{"compound": "reaction Ir(CH2CHCHCH2)(Cp)* → Ir(CH2CHCCH2)(Cp)* + H* on Ir(111) precovered with 7.4 O per nm²", "system": "lateral cell area: 1.61 nm²", "method": "RPBE//rev-vdW-DF2", "remark": "any barrier to entering the layer is left out", "transition-state energy relative to the gas-phase reactant [eV]": 1.09}
{"compound": "dissociation of adsorbed Al(CH3)3Cl into adsorbed Al(CH3)3 and Cl on Ru(0001)", "method": "harmonic transition-state theory on rev-vdW-DF2", "remark": "this method missed its lab check on barriers; only an estimate, as no saddle converged", "log₁₀(k_−1/s⁻¹), reverse step, per site with θ = 1 for each reacting adsorbate, T = 300 °C": 12.5}
{"compound": "vitreous GeSe2", "system": "reaction Ge-Se + H2O → Ge-OH + H-Se of one molecule with one Ge-Se bond, for one 2.34 Å Ge–Se bond chosen for its low-energy transition state, attacked Ge coordinated by 4 Se, leaving Se by 2 Ge, Ge–Se–Ge angle 103°", "method": "r²SCAN+rVV10", "remark": "a learned potential made the glass; the highest of 2 saddles; rough, as the saddle's unstable mode wasn't resolved", "zero-point energy correction to the transition-state energy relative to the free gas and the empty glass [eV]": 0.04}
{"compound": "wet-etch intermediate for breaking the Mo-N bond of MoO2(OH)-NHMoO2OH (cluster model for the oxidised surface of Mo nitride) with aqueous HCl", "system": "3 further explicit waters, etchant at 1 mol/L, its parts already together, a path on which the metal first binds the new group; at this point: with the bond whole and a new group other than water on the metal", "method": "B3LYP-D4/C-PCM", "distance between the central Mo and the leaving N [Å]": 2.158, "d(Mo–Cl) of the new bond [Å]": 2.359, "bond angle between the newly attached and departing groups [deg]": 156}
{"compound": "aqueous cleavage of the Si-O bond of Si(OH)3-OH by OH⁻ with N(CH3)4⁺", "system": "associative mechanism, 3 additional explicit waters, preformed etchant complex at 1 mol/L", "method": "ωB97M-V/SMD//B3LYP-D4", "remark": "this method missed its lab check", "E_elec(RC) rel. to isolated reactants [kJ/mol]": -90.2, "electronic energy of the first saddle point (Si–O bond formation) measured from the separated reactants [kJ/mol]": -39.3, "electronic energy change on forming the intermediate adduct from the isolated reactants [kJ/mol]": -72.8, "E_el(TS2, Si–O cleavage) − E_el(separated reactants) [kJ/mol]": -40.4, "relative electronic energy of the product complex (separated reactants set to zero) [kJ/mol]": -86.2}
{"compound": "cubic CTi", "space_group": "Fm-3m", "system": "Re diffusing interstitially", "method": "DFT (r2SCAN)", "net atomic charge of Re from Bader analysis, lowest-energy state [e]": 1.13, "μ(Re) in the lowest-energy state [Bohr magnetons]": 0, "defect relaxation volume in the ground state [Å3]": 24.3, "minimum Re-C distance in the ground state [Å]": 1.94, "minimum Re-Ti distance in the ground state [Å]": 2.35}
{"compound": "ZnO (hexagonal, P63mc) with 6.25% Tl occupancy on the Zn site (2.6×10²¹ cm⁻³)", "system": "periodic charge-neutral doping, pristine r2SCAN lattice constants, SOC not included", "method": "DFT (r2SCAN)", "remark": "not checked against measurements", "computed undoped host band gap [eV]": 1.232}
{"compound": "Mo2C", "space_group": "Pbcn", "system": "ζ-Fe2N-type structure, axes a < c < b, in tension along [001], other stresses relaxed", "method": "DFT (r2SCAN)", "d(Mo–C) of the most stretched bond at tensile strain ε = 12.5% [Å]": 2.251}
{"compound": "low-cristobalite SiO2(101) with 4.9 single silanol groups per square nanometre", "system": "reaction O-SiHCl2* + H2O → O-SiHCl(OH)* + HCl (co-reactant's ligand exchange; following O-H* + SiHCl3 → O-SiHCl2* + HCl; the grafted Si is bonded to one O of the surface), lateral cell area of 1.63 nm²", "method": "transition-state theory on RPBE//r²SCAN+rVV10", "remark": "r2SCAN+rVV10 missed its lab check on barriers", "log10 of the surface reaction rate constant in s⁻¹, starting from the adsorbed state, at 300 °C": 7.6, "log10 of the surface reaction rate constant in s⁻¹, starting from the adsorbed state, at 400 °C": 8.3}
{"compound": "amorphous SiO2 capped with amorphous HfO2", "system": "Si atom (bonded to 1 H at 1.47 Å and 3 O at 1.60 to 1.64 Å; bonded to the added H; 1.3 Å into the amorphous SiO2 from the interface) at an O vacancy with added 2 H (charge 0; 0.6 Å into the amorphous HfO2 from the interface) in a stack", "method": "r²SCAN ΔSCF on HSE06 geometries", "remark": "atoms' shifts narrowly missed their lab check; one small model of the interface; includes a wider rearrangement of the stack; the frozen core made Si's shifts 12% too large in test molecules", "Si 2p core-level shift relative to the same atom in the defect-free structure [eV]": 0.08}
{"compound": "the reaction SiBr3Cl* → SiBr2Cl* + Br* on Si-terminated hexagonal MoSi2(10-11)", "method": "rev-vdW-DF2", "remark": "this method missed its lab check; the surface itself rearranges", "activation energy (E_a) relative to the adsorbed reactant state [eV]": 0.56, "transition-state energy relative to the gas-phase reactant [eV]": 0.03}
{"compound": "vitreous Hf2Si2O5N2", "system": "reaction Si-O + H2 → Si-H + H-O of one molecule with one Si-O bond, attack on Si bonded to 1 O and 3 N, cleaving one typical 1.63 Å bond to O that bridges 2 Si at 132°", "method": "rev-vdW-DF2 on r²SCAN+rVV10 geometries", "remark": "not checked against measurements; a learned potential made the glass; the search is unsure in glasses with a metal", "encounter complex energy relative to the infinitely separated molecule and glass [eV]": -0.16}
{"compound": "bromine-doped 2H-WSe2 (P63/mmc) at a doping concentration of 2.0×10²¹ cm⁻³ (6.25% of Se sites)", "system": "bulk layered structure, periodically repeated neutral impurities, r2SCAN+rVV10 lattice of the pure host, spin-orbit coupling not included", "method": "LAK on r²SCAN+rVV10 geometries", "remark": "not checked against measurements", "energy of the conduction valley at 0.25 along K→H above the CBM, undoped host [eV]": 0.263, "change in the conduction valley energy at 0.25 of the K→H path relative to the band edge due to doping [eV]": 0.266, "depth of the K valence valley below the VBM, undoped host [eV]": 0.223, "doped-minus-undoped depth of the valence valley at K below the valence band edge [eV]": -0.053}
{"compound": "amorphous HfO2 surface with F at an areal density of 6.7 atoms/nm²", "system": "Xe atom (no bond to the surface) of reacted XeF2 (split into Xe (with no bond to the surface) and 2 × F (on Hf)), adsorbed at a surface density of 0.84 × 10¹⁴ per cm²", "method": "r²SCAN on r²SCAN+rVV10 geometries", "remark": "one small patch, and a learned potential made the glass; the surface is metastable, as it has a lower form; other products may be lower", "ground-state q_Bader(Xe) [e]": 0.02, "Bader atomic charge q(Xe) in the core-hole final state, hole charge counted [e]": 0.97, "screening electrons gained by the adsorbate with the core hole (Bader count, which overstates charge transfer)": 0.08}
{"compound": "pristine Si(001)(2×1)", "system": "band of the wag of GeH2 bonded to Ge (mixed with the wag of H bonded to Ge and Si; the higher in wavenumber of 2 such; one mode per cell) at the reacting site after the step Ge2H6(g) → Ge2H5* + H* (at the two atoms of one dimer (bare Ge and bare Ge)), A_cell = 2.4 nm²", "method": "DFT-PBEsol", "remark": "the product may have lower forms", "harmonic frequency [cm-1]": 703}
{"compound": "O/Mo(110) (2×1), 0.5 ML in threefold hollow sites", "system": "band of the rock of CH3 bonded to Si (mixed with the antisymmetric Si-C stretch of CH3 bonded to Si; the 3rd highest in wavenumber of 3 such; 3 modes per cell) at the reacting site after the step SiMe3(NMe2) → SiMe3* + NMe2*, A_cell = 1.1 nm²", "method": "DFT-PBEsol", "remark": "such values missed their lab check in r2SCAN+rVV10; the product may have lower forms", "intensity-weighted ⟨ν̃_harm⟩ [cm-1]": 653}
{"compound": "bare monoclinic ZrO2(-111)", "system": "C atom (bonded to 3 H and N, and to Zr of the surface) of intact adsorbed HfCp(NMe2)3, coverage 0.75 per nm²", "method": "r²SCAN ΔSCF on r²SCAN+rVV10 geometries", "remark": "not checked against measurements", "ΔE_B(C 1s) relative to C bound to one N and 3 H in gaseous (C5H5)Hf[N(CH3)2]3 [eV]": -0.03}
{"compound": "WOCl4* → WCl4* + O* on Cl-precovered, Si-terminated tetragonal WSi2(112) (6.4 Cl/nm²)", "system": "lateral cell area: 1.24 nm²", "method": "harmonic transition-state theory on r²SCAN+rVV10//rev-vdW-DF2", "remark": "the same calculation in rev-vdW-DF2 missed its lab check on clean surfaces' barriers; the layer has a lower arrangement that the search missed; the saddle has no imaginary mode on a rigid slab; the surface itself rearranges; the layer rearranges into a higher form than its reference, and a lower one may exist; may include a further rebuilding of the surface; DFT didn't follow the whole path; the saddle is mainly another motion than the bond's breaking; may be too fast, as any rise to the separated fragments isn't counted", "log₁₀ of the reaction probability per gas-surface collision at 300 °C, without blocking by the layer": -13.2}
{"compound": "unsupported (001) nanosheet comprising 6 cationic layers of antipolar Pbca-ZrO2", "system": "indexed on a 10.1 × 5.3 × 5.1 Å cell, clean surfaces, 1 Ge substituting for Zr per 53 Å² cell, dopants in the subsurface cation layer", "method": "r²SCAN on r²SCAN+rVV10 geometries", "remark": "not checked against measurements", "E_sol (from rutile GeO2, releasing m-ZrO2) [eV per Ge]": 0.323, "change in E_vac(dopant side) − E_vac(far side) due to doping [eV]": 0.97}
{"compound": "hexagonal Si2Ta", "space_group": "P6222", "system": "Cl bound to the Si vacancy, Cl coordinated by 5 Ta and 7 Si, vacancy formation energy included, Cl from HCl releasing H2, removed Si referenced to elemental Si", "method": "RPBE on rescaled r²SCAN geometries", "remark": "not checked against measurements", "energy of solution ΔE_sol (ZPE not included) [eV]": 4.07, "solution energy including r2SCAN zero-point energy [eV]": 4.07}
{"compound": "unsupported ultrathin film of rutile-phase SnO2 (P42/mnm) consisting of 6 cation planes parallel to (110)", "system": "p(2×1), clean surfaces, 1 Ge on Sn sites per 43 Å², dopants one cation layer below the surface", "method": "r²SCAN on r²SCAN+rVV10 geometries", "remark": "the same calculation in r2SCAN+rVV10 missed its lab check", "energy change on moving Ge from the film's middle to the site, negative if favorable [eV per Ge]": -0.052}
{"compound": "interstitial F at the coincidence interface of RuAl(110) with Ti(0001)", "system": "one solute atom per 1.26 nm², matched at 10:18 surface cells, rotated by 5.3°, Ti strained by -2.2% and -4.2%", "method": "RPBE", "remark": "the same calculation in r2SCAN missed its lab check; an idealized interface, with no sites tried inside the Ti; a lower, rearranged form isn't counted; the conductor would break within itself first", "Rice-Wang ΔW_sep per solute, solute retained on the cleaved RuAl surface (< 0 embrittling) [eV]": -0.67}
{"compound": "clean Rh(111) surface", "system": "surface Rh atom (bonded to 9 Rh, and to Cl of the adsorbate; 0.1 Å above the adsorbate-free surface's top heavy atom) beside intact adsorbed PCl3, adsorbed at a surface density of 1.01 × 10¹⁴ per cm²", "method": "PBEsol ΔSCF on r²SCAN+rVV10 geometries", "remark": "its lab check passed, but had no case like this; at best metastable, as a reacted form is lower", "Rh 3d5/2 core-level binding energy (CLBE, Fermi-level reference, aligned to one measured peak) [eV]": 306.92, "XPS chemical shift of Rh 3d5/2 from the substrate component [eV]": -0.30}
{"compound": "a-InZnO (In:Zn = 1:1)", "system": "Zn atom (bonded to 4 O; 3.71 Å from the defect) at an O vacancy holding two H (charge +2; as one H on metal and a hydroxyl; the missing O was bonded to 3 In; nearest metals In at 1.9 Å, In at 2.3 Å, In at 2.7 Å, Zn at 3.3 Å and Zn at 3.4 Å)", "method": "DFT (r2SCAN)", "remark": "not checked against measurements; a learned potential made the glass; includes a lasting rearrangement of the glass; without the cell's charged background, about 0.2 eV higher per unit of positive charge; with the core hole its sign may differ", "initial-state Zn 1s core-level binding energy shift relative to the Zn average in the defect-free film [eV]": 0.03, "Zn 1s BE shift (initial state only, same atom, defective minus pristine) [eV]": -0.33}